Simulation summary

When interstitial O near the interfaces of the Hf₀.₅Zr₀.₅O₂/SiO₂/Si(001) structure (0.1 Å into the amorphous Hf0.5Zr0.5O2 from interface 2, the first interface of SiO2 with Hf0.5Zr0.5O2, bonded to 1 Si + 2 Zr at charge 0, bonded to 1 Si + 2 Zr at charge -2) is calculated with HISS (remark: one site in one model; shallow levels aren't counted; the defect moves or rebonds away from this site; its depth differs with its charge), the most stable charge state over the full Si bandgap is -2 e.
We ran RPBE on rescaled r²SCAN geometries on cleavage through a sheet of S on Cu sites in the (111) plane of Cu [Fm-3m] (18.09 S per nm² or 1 per primitive cell of the plane, neutral cell, cut between atomic planes 2.06 Å apart) (remark: not checked against measurements) and found that its change in work of separation per S solute atom vs. the undoped crystal, without surface relaxation is -0.58 eV, its ideal cleavage strength (rigid separation, estimated at the opening where the r2SCAN stress peaks) is 7.28 GPa and its relative change in maximum cleavage stress with respect to the pristine crystal, estimated at the separation where the r²SCAN traction peaks is -58.0 %.
We ran rev-vdW-DF2 on CH₂ adsorbed on a silicon-terminated CoSi₂(111) slab precovered with 5.4 nitrogen atoms per nm² (1.12 nm² cell) (remark: the surface itself rearranges; the layer rearranges into a lower form than its reference; may include a further rebuilding of the surface; the layer is metastable) and found that its total net Bader charge summed over the adsorbate atoms is -0.88 e, its work function shift upon adsorption is -0.09 eV and its highest adsorbate normal-mode frequency (harmonic approximation) is 3061 cm-1.
We ran LAK on r²SCAN geometries on an O atom (bonded to 1 In and 2 Ga at 1.91 to 2.15 Å) in amorphous InGaZnO_x (In/Ga/Zn molar ratio 1/2/1) (defect-free, quenched sample 8) (remark: such values missed their lab check; a learned potential made the glass) and found that its C_Q(¹⁷O) is 6.36 MHz.